DFT results

Within RPA@r2SCAN, LaAl [Pm-3m] is found to have an energy of formation of -0.40 eV per atom.